Computed values

Task: estimate the ωB97M-V/SMD//B3LYP-D4 result for WO2(OH)-OWO2OH + NH2OH(aq) (W–O cleavage, attack via the etchant's O, WO3 cluster model) (3 further explicit waters, etchant at 1 mol/L, a path on which the metal first binds the new group) (remark: this method missed its lab check; the metal has fewer neighbors than in many solids, so may react far more easily than its film; the metal may hold too few waters; ωB97M-V's barriers on metals are below measured ones; forms with a further bridge, which can be much lower, were left out).
Answer: Gibbs energy barrier at 25 °C (largest rise from the reactants or any minimum reached first) 41.8 kJ/mol and log10 of the Eyring rate per bond in s⁻¹ (25 °C, 1 mol/L of etchant) 5.5

Task: estimate the DFT-r2SCAN result for an O atom (bonded to 2 In and 1 Ga; 3.07 Å from the defect) at an O vacancy (charge 0; the missing O was bonded to 2 In and 2 Zn; nearest metals In at 1.8 Å, In at 1.9 Å, Zn at 2.0 Å, Zn at 2.6 Å and Ga at 3.7 Å) in amorphous In-Ga-Zn oxide (In:Ga:Zn = 5:1:6) (remark: not checked against measurements; a learned potential made the glass; with the core hole its sign may differ).
Answer: initial-state O 1s binding-energy shift (relative to its element's mean in the defect-free film) 0.30 eV and initial-state O 1s binding-energy shift (relative to the same atom without the defect) 0.01 eV